DFT results

Pd7RhS8 (space group P-4, No. 81) by r2SCAN -> largest atomic moment 0.60 μB, magnetisation 0.00 T, lead of parallel spins over the best other order -22.4 meV per magnetic atom
La2NiHfO6 (space group P2_1/c, No. 14) by r2SCAN+U -> largest atomic moment 1.71 μB, magnetisation 0.00 T, lead of parallel spins over the best other order -3 meV per magnetic atom
Mn5Ge2Si (space group Cmcm) by r2SCAN -> largest atomic moment 3.38 μB, magnetisation 1.59 T, size of the spin polarisation at Fermi level 20 %, lead of parallel spins over the best other order 22 meV per magnetic atom
Ti5Fe2Ru8Sn2Si3 (space group I4/mmm, No. 139) by r2SCAN+rVV10 -> largest atomic moment 1.08 μB, magnetisation 0.00 T, size of the spin polarisation at Fermi level 0.00 %, lead of parallel spins over the best other order -103 meV per magnetic atom